Simulation summary

| formula | system | theory | remark | thermochemical threshold energy at 0 K [eV] |
|---|---|---|---|---|
| gas-phase dissociative electron attachment e⁻ + InCl2(NHtBu) → InCl2⁻ + NHtBu | - | B2GP-PLYP-D3(BJ)//ωB97X-D3(BJ) | not checked against measurements | -0.57 |
| electron-induced loss of a singly charged sulfur cation from gas-phase OsS$_3$ leaving neutral OsS$_2$ and 2 free electrons | - | r2SCAN-D4//ωB97X-D3(BJ) | not checked against measurements | 15.44 |
| gas-phase electron-impact dissociative ionization La(SiH$_3$)$_3$ + e⁻ → SiH$_3$⁺ + La(SiH$_3$)$_2$ + 2e⁻ | - | r2SCAN-D4//ωB97X-D3(BJ) | not checked against measurements | 10.51 |
| gas-phase dissociative ionization e⁻ + hmds → (CH3)3SiN + SiMe3⁺ + 2 e⁻ | parent molecule: bis(trimethylsilyl)aminyl radical | CCSD(T)//ωB97X-D3(BJ) | not checked against measurements | 10.66 |
| SnCl$_2$⁻ + AsH$_3$ channel of dissociative attachment to SnCl$_2$(AsH$_3$) in the gas phase | - | B2GP-PLYP-D3(BJ)//ωB97X-D3(BJ) | not checked against measurements | -1.14 |
| gas-phase ion-pair formation e⁻ + SiH2(NHtBu) → SiH2⁻ + NHtBu⁺ (rearranged) + e⁻ | - | PBE0-D3(BJ)//ωB97X-D3(BJ) | not checked against measurements | 7.04 |
| the gas-phase dissociative electron attachment e⁻ + As(NH2)3 → As(NH2)2 + NH2⁻ | - | PBE0-D3(BJ)//ωB97X-D3(BJ) | not checked against measurements | 2.36 |
| gas-phase ion-pair formation e⁻ + SnH2(CF3) → SnH2⁺ (as loosely held pieces) + CF3⁻ + e⁻ | - | B2GP-PLYP-D3(BJ)//ωB97X-D3(BJ) | not checked against measurements | 7.56 |
| reaction Ta(GeH$_3$)Cl$_4$(g) + e⁻ → Ta(GeH$_3$)Cl$_3$(g) + Cl⁻(g) | - | r2SCAN-D4//ωB97X-D3(BJ) | not checked against measurements | 0.41 |
| the gas-phase dissociative ionization e⁻ + HfCp2Me → HfCp2 + CH3⁺ + 2 e⁻ | - | B2GP-PLYP-D3(BJ)//ωB97X-D3(BJ) | not checked against measurements; a ground state's spin is unsure | 12.99 |
| dissociative attachment reaction e⁻ + [LiF]2(g) → LiF⁻(g) + LiF(g) | - | CCSD(T)//ωB97X-D3(BJ) | not checked against measurements | 2.24 |
| electron-induced breakup of a free WH$_3$ molecule into structurally rearranged WH$_2$⁺, a neutral hydrogen atom and 2 outgoing electrons | - | r2SCAN-D4//ωB97X-D3(BJ) | not checked against measurements | 11.31 |